First-principles data

r2SCAN gives an In atom (bonded to 5 O; 3.42 Å from the defect) at an O vacancy with one H 2.5 Å away (charge -1; as H on metal; the missing O was bonded to 3 In; the metals nearest to the vacant site are In at 1.7 Å, In at 2.0 Å, In at 2.5 Å, In at 3.3 Å and In at 4.0 Å) in amorphous-phase In₂O₃ (remark: such values missed their lab check, which had only other elements; a learned potential made the glass; it may ionize in a larger cell; metals trap two of the electrons, and in HSE06 such forms are almost never as stable as charge +1) a C_Q (e²qQ/h) of ¹¹⁵In of 314 MHz and an EFG asymmetry parameter η of 0.76.
LAK on r2SCAN geometries gives an In atom (bonded to 6 O; 3.39 Å from the defect) at an O vacancy (charge +2; the missing O was bonded to 3 In; nearest metals In at 2.3 Å, In at 2.6 Å, Ga at 2.9 Å, In at 3.3 Å and Ga at 3.4 Å) in indium gallium oxide (amorphous, 2 In per 1 Ga) (remark: such values missed their lab check, which had only other elements; a learned potential made the glass) a C_Q (e²qQ/h) of ¹¹⁵In of -337 MHz.
r2SCAN gives an In atom (with a share of the trapped electrons; neighbours O at 2.14, 2.15 and 2.21 Å; nearest metal Zn at 2.75 Å; 3.14 Å from the defect) at interstitial H (charge -1; as a hydroxyl; nearest metals Zn at 2.5 Å, Zn at 2.7 Å, In at 2.8 Å, In at 2.8 Å and In at 3.0 Å) in amorphous In-Zn oxide (In:Zn = 1:1) (remark: such values missed their lab check, which had only other elements; a learned potential made the glass; it may ionize in a larger cell; metals trap two of the electrons, and in HSE06 such forms are almost never as stable as charge +1) a C_Q (e²qQ/h) of ¹¹⁵In of 306 MHz and an EFG asymmetry parameter η of 0.75.
r2SCAN gives an In atom (neighbours O at 2.09, 2.13, 2.18 and 2.24 Å; H at 1.79 Å; nearest metal Ga at 2.99 Å; 1.79 Å from the defect) at an O vacancy holding two H (charge 0; as two H on metals; the missing O was bonded to 2 In, 1 Ga and 1 Zn; nearest metals In at 2.0 Å, Ga at 2.3 Å, Zn at 2.6 Å, In at 2.6 Å and Zn at 3.5 Å) in amorphous InGaZnO4 of low density (4.75 g/cm³) (remark: such values missed their lab check, which had only other elements; a learned potential made the glass; includes a lasting rearrangement of the glass) a C_Q (e²qQ/h) of ¹¹⁵In of -92 MHz and an EFG asymmetry parameter η of 0.87.
r2SCAN predicts that an In atom (neighbours O at 2.12, 2.12, 2.18, 2.19, 2.22 and 2.23 Å; nearest metal Ga at 3.14 Å; 2.6 Å from the defect) at interstitial H (charge +1; as a hydroxyl; nearest metals Ga at 2.5 Å, In at 2.6 Å, In at 2.8 Å, In at 2.8 Å and In at 3.1 Å) in amorphous InGaZnO_x (In/Ga/Zn molar ratio 2/3/1) (remark: such values missed their lab check, which had only other elements; a learned potential made the glass; the sign means little, as η is near 1) has a C_Q (e²qQ/h) of ¹¹⁵In of 83 MHz and an EFG asymmetry parameter η of 0.93.
r2SCAN predicts that an In atom (bonded to 6 O; to 5 O without the defect; 2.52 Å from the defect) at interstitial H (charge +1; as a hydroxyl; nearest metals Ga at 2.5 Å, In at 2.5 Å, Ga at 2.7 Å, In at 2.7 Å and Ga at 3.0 Å) in amorphous In-Ga oxide (In:Ga = 3:1) (remark: such values missed their lab check, which had only other elements; a learned potential made the glass; includes a lasting rearrangement of the glass) has a C_Q (e²qQ/h) of ¹¹⁵In of 305 MHz and an EFG asymmetry parameter η of 0.18.
LAK on r2SCAN geometries predicts that an In atom (bonded to 5 O and 1 H; to 5 O without the defect; 2.02 Å from the defect) at interstitial H (charge -1; as H on metal; nearest metals In at 1.9 Å, In at 2.0 Å, In at 2.7 Å, In at 2.9 Å and In at 3.5 Å) in amorphous InGaZnO_x (In/Ga/Zn molar ratio 4/1/1) (remark: such values missed their lab check, which had only other elements; a learned potential made the glass; usually not the lowest form at this charge) has a C_Q (e²qQ/h) of ¹¹⁵In of -137 MHz.
r2SCAN with semicore states gives an In atom (bonded to 5 O at 2.07 to 2.24 Å) in indium zinc oxide (amorphous, 5 In per 1 Zn) (defect-free, quenched sample 6) (remark: such values missed their lab check, which had only other elements; a learned potential made the glass) a C_Q (e²qQ/h) of ¹¹⁵In of 355 MHz.
r2SCAN predicts that an In atom (bonded to 5 O; 3.85 Å from the defect) at interstitial H (charge -1; as a hydroxyl; nearest metals In at 2.4 Å, Ga at 2.6 Å, In at 2.8 Å, Ga at 3.1 Å and Ga at 3.3 Å) in indium gallium oxide (amorphous, 1 In per 1 Ga) (remark: such values missed their lab check, which had only other elements; a learned potential made the glass; metals trap two of the electrons, and in HSE06 such forms are almost never as stable as charge +1) has a C_Q (e²qQ/h) of ¹¹⁵In of 196 MHz and an EFG asymmetry parameter η of 0.42.
HSE06 on r2SCAN geometries gives an In atom (bonded to 6 O; 3.81 Å from the defect) at an O vacancy (charge 0; the missing O was bonded to 2 In and 1 Ga; nearest metals In at 1.7 Å, In at 1.9 Å, Ga at 2.6 Å, Ga at 3.1 Å and Ga at 3.4 Å) in amorphous InGaZnO_x (In/Ga/Zn molar ratio 3/2/1) (remark: such values missed their lab check, which had only other elements; a learned potential made the glass) a C_Q (e²qQ/h) of ¹¹⁵In of -168 MHz.
HSE06 on r2SCAN geometries gives an In atom (bonded to 6 O; 3.50 Å from the defect) at an O vacancy holding two H (charge 0; as two H on metals; the missing O was bonded to 4 In; nearest metals In at 1.9 Å, In at 2.1 Å, In at 2.4 Å, In at 2.6 Å and In at 3.4 Å) in indium zinc oxide (amorphous, 2 In per 1 Zn) (remark: such values missed their lab check, which had only other elements; a learned potential made the glass; the sign means little, as η is near 1) a C_Q (e²qQ/h) of ¹¹⁵In of 277 MHz.
r2SCAN gives an In atom (bonded to 5 O; 3.20 Å from the defect) at an O vacancy with one H 2.5 Å away (charge -1; as H on metal; the missing O was bonded to 2 In and 1 Ga; the metals nearest to the vacant site are In at 1.4 Å, Ga at 1.6 Å, In at 2.2 Å, In at 3.2 Å and In at 3.5 Å) in amorphous In-Ga-Zn oxide (In:Ga:Zn = 10:1:1) (remark: such values missed their lab check, which had only other elements; a learned potential made the glass; metals trap two of the electrons, and in HSE06 such forms are almost never as stable as charge +1) a C_Q (e²qQ/h) of ¹¹⁵In of -244 MHz and an EFG asymmetry parameter η of 0.32.
HSE06 on r2SCAN geometries predicts that an In atom (bonded to 6 O; 3.85 Å from the defect) at an O vacancy (charge +2; the missing O was bonded to 2 In and 1 Zn; nearest metals In at 2.3 Å, In at 2.5 Å, Zn at 2.8 Å, Ga at 2.9 Å and Ga at 3.0 Å) in amorphous In-Ga-Zn oxide (In:Ga:Zn = 2:1:3) (remark: such values missed their lab check, which had only other elements; a learned potential made the glass) has a C_Q (e²qQ/h) of ¹¹⁵In of -141 MHz.
LAK on r2SCAN geometries gives an In atom (bonded to 6 O at 2.12 to 2.53 Å) in amorphous In-Zn oxide (In:Zn = 1:2) (defect-free, quenched sample 3) (remark: such values missed their lab check, which had only other elements; a learned potential made the glass) a C_Q (e²qQ/h) of ¹¹⁵In of 159 MHz.
HSE06 on r2SCAN geometries predicts that an In atom (bonded to 6 O; 2.77 Å from the defect) at interstitial H (charge +1; as a hydroxyl; nearest metals In at 2.6 Å, Ga at 2.7 Å, In at 2.7 Å, In at 2.8 Å and In at 2.8 Å) in amorphous InGaZnO_x (In/Ga/Zn molar ratio 3/1/1) (remark: such values missed their lab check, which had only other elements; a learned potential made the glass) has a C_Q (e²qQ/h) of ¹¹⁵In of -123 MHz.
r2SCAN predicts that an In atom (bonded to 5 O; 2.32 Å from the defect) at an O vacancy holding two H (charge +2; as one H on metal and a hydroxyl; the missing O was bonded to 1 In and 2 Ga; nearest metals Ga at 1.8 Å, Ga at 1.9 Å, In at 2.3 Å, Ga at 3.1 Å and Ga at 3.3 Å) in indium gallium oxide (amorphous, 1 In per 5 Ga) (remark: such values missed their lab check, which had only other elements; a learned potential made the glass) has a C_Q (e²qQ/h) of ¹¹⁵In of -114 MHz and an EFG asymmetry parameter η of 0.51.